Computed values

Compound  Space group  System  Theory  Remark  Result  expt.
Al2AsP  P-4m2  -  PBEsol  -  volume 22 Å³/atom  -
ordered Sr$_{0.5}$Ca$_{0.5}$F$_2$  P4/mmm  Bi$_\text{Ca}$ center, substituted fraction x = 1/4  RPBE+D3  doubtful: it includes the strain energy of another functional's geometry  substitution energy 6.5 eV  -
Pt$_2$GeCO$_2$  Pc  -  PBEsol  -  shortest interatomic distance d$_{min}$ 1.304 angstrom  -
TiPdSi$_2$  Pmn2$_1$  -  r2SCAN  -  DOS within ~0.2 eV of E$_F$ 0.371 states/eV per atom  -
alpha-beryllium iodide  -  B$_\text{Be}$ center, 25% B substitution  LDA  doubtful  total magnetic moment per cell 0.229 Bohr magnetons; largest local spin magnetic moment μ$_{spin}$ 0.058 Bohr magnetons  -
MoReSe4  C2/m  sheet, 2 layers  r2SCAN+rVV10  -  DOS within ~0.2 eV of E$_F$ 0.463 states/eV per atom  -
MoSTe  R3m  two-dimensional structure, 2 monolayers  HSE06  doubtful  conduction band minimum below the vacuum level 6.0 eV  -
ordered GaSe$_{0.5}$S$_{0.5}$  -  two-dimensional structure  HSE06@PBE  doubtful  valence band maximum below the vacuum level 6.6 eV  -
CoAgGe$_2$  Pmc2$_1$  -  PBEsol  -  density 8.561 g cm⁻³; mean nearest-neighbor separation 2.400 angstrom; lattice parameter along the a axis 3.478 angstrom; length of lattice vector b 6.296 angstrom; lattice constant c 5.529 angstrom; average distance from Ge to its 2 nearest neighbors 2.358 angstrom  -
Au$_6$AsPS$_6$  R3  -  PBEsol  -  bulk modulus K 35 GPa  -
YPtSb  F-43m  (110) surface, 6.9 Å film  r2SCAN  -  surface energy γ 1.2 J/m2  -
ZrVC$_2$  P4/mmm  Vac$_\text{C}^{0}$ center (next to 4 V and 2 Zr), +1.5% biaxial strain in the (001) plane, 32-atom supercell  r2SCAN  -  DOS within ~0.4 eV of E$_F$ 0.382 states/eV per atom  -
TiPtSe$_2$Te$_2$  Cm  two-dimensional structure, 3 monolayers  r2SCAN+D3(BJ)  doubtful: the gap is so narrow that the bands may be crossed or inverted  computed band gap E$_g$ 0.0 eV  -
ordered Hf$_{0.25}$Ti$_{0.75}$O$_2$  Cmmm  Nb$_\text{Ti}$ center (site 1 of 2), substituted fraction x = 1/6  r2SCAN  -  total magnetic moment per cell 1 Bohr magnetons; largest local spin magnetic moment μ$_{spin}$ 0.173 Bohr magnetons  -
cubic potassium hexabromoplatinate(IV)  -  -  PBE  -  formation energy -1.1 eV/atom  formation enthalpy -1040 kJ/mol (single crystal, 298 K)
ordered Hf$_{0.5}$Ti$_{0.5}$S$_2$  Pc  -  PBE  -  lattice parameter along the a axis 6.038 angstrom; length of lattice vector b 5.972 angstrom; lattice constant c 6.245 angstrom  -